Calculated properties

With r²SCAN+rVV10 + harmonic transition-state theory on rescaled r²SCAN geometries and vibrations, we obtain for interstitial Cl diffusion in tantalum(IV) carbide (TaC) (space group #225) (at rest Cl takes a site of C and pushes that atom out, under 1 bar of Cl2, as if the solution stayed dilute and no compound formed) (remark: not checked against measurements; the small cell strains the interstitial, raising its energy; the small cell strains the saddle, raising its energy; a lower path may have been missed) a common logarithm of the permeability coefficient in atoms per metre per second at 100 °C of -140.2, a common logarithm of the permeability coefficient in atoms per metre per second at 400 °C of -69.9 and a common logarithm of the permeability coefficient in atoms per metre per second at 800 °C of -37.3.
Calculations on interstitial O diffusion in Ni$_{2}$Al$_{3}$ (space group #164) (fastest direction, in the (001) plane, at 1 bar O$_{2}$, assuming a dilute solution and no compound formation) with PBEsol + harmonic transition-state theory on rescaled r²SCAN geometries and vibrations (remark: not checked against measurements; a lower path may have been missed; reaching this path from the most stable site may cost more; beyond the dilute limit, so only a formal value) yield a common logarithm of the permeability coefficient in atoms per metre per second at 100 °C of 39.7, a common logarithm of the permeability coefficient in atoms per metre per second at 400 °C of 29.7 and a common logarithm of the permeability coefficient in atoms per metre per second at 800 °C of 25.1.
With r²SCAN+rVV10 + harmonic transition-state theory on rescaled r²SCAN geometries and vibrations, we obtain for interstitial F diffusion in titanium disilicide (TiSi$_{2}$) (space group #63) (along [001], the fastest diffusion direction, p(HF) = p(H$_{2}$) = 1 bar, assuming a dilute solution and no compound formation) (remark: not checked against measurements) a common logarithm of the permeability coefficient in atoms per metre per second at 100 °C of -29.8, a common logarithm of the permeability coefficient in atoms per metre per second at 400 °C of -8.7 and a common logarithm of the permeability coefficient in atoms per metre per second at 800 °C of 1.1.
With RPBE + harmonic transition-state theory on rescaled r²SCAN geometries and vibrations, we obtain for interstitial S diffusion in ruthenium monosilicide (RuSi) (space group #221) (p(S$_{2}$) = 1 bar, dilute-solution approximation, compound formation neglected) (remark: not checked against measurements; the small cell strains the interstitial, raising its energy; the small cell strains the saddle, raising its energy) a common logarithm of the permeability coefficient in atoms per metre per second at 100 °C of -74.6, a common logarithm of the permeability coefficient in atoms per metre per second at 400 °C of -33.6 and a common logarithm of the permeability coefficient in atoms per metre per second at 800 °C of -14.5.
With r²SCAN + harmonic transition-state theory, we obtain for interstitial O diffusion in hafnium(III) nitride (HfN) (space group #225) (H$_{2}$O/H$_{2}$ atmosphere at 1 bar per gas, treated as a dilute solid solution with no compound precipitation) (remark: not checked against measurements) a common logarithm of the permeability coefficient in atoms per metre per second at 100 °C of -32.5, a common logarithm of the permeability coefficient in atoms per metre per second at 400 °C of -8.8 and a common logarithm of the permeability coefficient in atoms per metre per second at 800 °C of 2.3.
With RPBE + harmonic transition-state theory on rescaled r²SCAN geometries and vibrations, we obtain for interstitial I diffusion in scandium trialuminide (Al$_{3}$Sc) (space group #221) (at rest I takes a site of Al and pushes that atom out, under 1 bar each of HI and H2, as if the solution stayed dilute and no compound formed) (remark: not checked against measurements; the small cell strains the interstitial, raising its energy; the small cell strains the saddle, raising its energy) a common logarithm of the permeability coefficient in atoms per metre per second at 100 °C of -73.2, a common logarithm of the permeability coefficient in atoms per metre per second at 400 °C of -33.0 and a common logarithm of the permeability coefficient in atoms per metre per second at 800 °C of -14.3.
Calculations on O migration by the interstitial mechanism in Ti2AlC (space group P63/mmc) (in the fastest direction, within the (001) plane, under 1 bar of O2, as if the solution stayed dilute and no compound formed) with r²SCAN+rVV10 + harmonic transition-state theory on rescaled r²SCAN geometries and vibrations (remark: not checked against measurements; one saddle of the network is mostly a move of host atoms, with an assumed prefactor; reaching this path from the most stable site may cost more; beyond the dilute limit, so only a formal value) yield a common logarithm of the permeability coefficient in atoms per metre per second at 100 °C of 54.2, a common logarithm of the permeability coefficient in atoms per metre per second at 400 °C of 38.0 and a common logarithm of the permeability coefficient in atoms per metre per second at 800 °C of 30.6.
With PBEsol + harmonic transition-state theory on rescaled r²SCAN geometries and vibrations, we obtain for interstitial Cl diffusion in molybdenum (Mo) (space group #229) (HCl/H$_{2}$ atmosphere at 1 bar per gas, treated as a dilute solid solution with no compound precipitation) (remark: not checked against measurements) a common logarithm of the permeability coefficient in atoms per metre per second at 100 °C of -75.7, a common logarithm of the permeability coefficient in atoms per metre per second at 400 °C of -34.4 and a common logarithm of the permeability coefficient in atoms per metre per second at 800 °C of -15.2.
With r²SCAN+rVV10 + harmonic transition-state theory on rescaled r²SCAN geometries and vibrations, we obtain for interstitial O diffusion in niobium trialuminide (NbAl$_{3}$) (space group #139) (fastest diffusion direction, in the (001) plane, p(H$_{2}$O) = p(H$_{2}$) = 1 bar, assuming a dilute solution and no compound formation) (remark: not checked against measurements) a common logarithm of the permeability coefficient in atoms per metre per second at 100 °C of 4.1, a common logarithm of the permeability coefficient in atoms per metre per second at 400 °C of 11.3 and a common logarithm of the permeability coefficient in atoms per metre per second at 800 °C of 14.8.
With PBEsol + harmonic transition-state theory on rescaled r²SCAN geometries and vibrations, we obtain for interstitial S diffusion in titanium(III) nitride (TiN) (space group #225) (at rest S takes a site of N and pushes that atom out, under 1 bar of S2, as if the solution stayed dilute and no compound formed) (remark: not checked against measurements; the small cell strains the interstitial, raising its energy; the small cell strains the saddle, raising its energy) a common logarithm of the permeability coefficient in atoms per metre per second at 100 °C of -107.2, a common logarithm of the permeability coefficient in atoms per metre per second at 400 °C of -51.5 and a common logarithm of the permeability coefficient in atoms per metre per second at 800 °C of -25.6.
With PBEsol + harmonic transition-state theory on rescaled r²SCAN geometries and vibrations, we obtain for interstitial O diffusion in hafnium metal (Hf) (space group #194) (highest-D direction, near-isotropic, exposed to O$_{2}$ at 1 bar, Henrian behavior and no compound precipitation assumed) (remark: the same calculation in r2SCAN missed its lab check on diffusivities; beyond the dilute limit, so only a formal value) a common logarithm of the permeability coefficient in atoms per metre per second at 100 °C of 64.9, a common logarithm of the permeability coefficient in atoms per metre per second at 400 °C of 44.0 and a common logarithm of the permeability coefficient in atoms per metre per second at 800 °C of 34.3.
With RPBE + harmonic transition-state theory, we obtain for H migration by the interstitial mechanism in Ni (space group Fm-3m) (ferromagnetic, no tunneling, under 1 bar of H2, as if the solution stayed dilute and no compound formed) (remark: this method missed its lab check on activation energies) a common logarithm of the permeability coefficient in atoms per metre per second at 100 °C of 10.6, a common logarithm of the permeability coefficient in atoms per metre per second at 400 °C of 14.6 and a common logarithm of the permeability coefficient in atoms per metre per second at 800 °C of 16.4.
With r²SCAN+rVV10 + harmonic transition-state theory on rescaled r²SCAN geometries and vibrations, we obtain for interstitial N diffusion in nickel monosilicide (NiSi) (space group #62) (along [100], the fastest diffusion direction, p(NH$_{3}$) = p(H$_{2}$) = 1 bar, assuming a dilute solution and no compound formation) (remark: not checked against measurements; one hop wasn't confirmed by a DFT saddle, so a barrier may be higher; reaching this path from the most stable site may cost more) a common logarithm of the permeability coefficient in atoms per metre per second at 100 °C of -21.9, a common logarithm of the permeability coefficient in atoms per metre per second at 400 °C of -1.9 and a common logarithm of the permeability coefficient in atoms per metre per second at 800 °C of 7.6.
With PBEsol + harmonic transition-state theory on rescaled r²SCAN geometries and vibrations, we obtain for interstitial Cl diffusion in titanium trialuminide (TiAl$_{3}$) (space group #139) (fastest direction, in the (001) plane, at 1 bar Cl$_{2}$, assuming a dilute solution and no compound formation) (remark: not checked against measurements) a common logarithm of the permeability coefficient in atoms per metre per second at 100 °C of -31.7, a common logarithm of the permeability coefficient in atoms per metre per second at 400 °C of -9.8 and a common logarithm of the permeability coefficient in atoms per metre per second at 800 °C of 0.5.
Calculations on B migration by the interstitial mechanism in RhAl (space group Pm-3m) (under 1 bar each of B2H6 and H2, as if the solution stayed dilute and no compound formed) with r²SCAN+rVV10 + harmonic transition-state theory on rescaled r²SCAN geometries and vibrations (remark: not checked against measurements) yield a common logarithm of the permeability coefficient in atoms per metre per second at 100 °C of -35.1, a common logarithm of the permeability coefficient in atoms per metre per second at 400 °C of -7.1 and a common logarithm of the permeability coefficient in atoms per metre per second at 800 °C of 6.0.
With r²SCAN + harmonic transition-state theory on rescaled RPBE geometries and vibrations, we obtain for N migration by the interstitial mechanism in Co (space group Fm-3m) (ferromagnetic, under 1 bar each of NH3 and H2, as if the solution stayed dilute and no compound formed) (remark: the same calculation in RPBE missed its lab check on diffusivities; this functional tends to overestimate metals' moments) a common logarithm of the permeability coefficient in atoms per metre per second at 100 °C of -21.4, a common logarithm of the permeability coefficient in atoms per metre per second at 400 °C of -1.2 and a common logarithm of the permeability coefficient in atoms per metre per second at 800 °C of 8.4.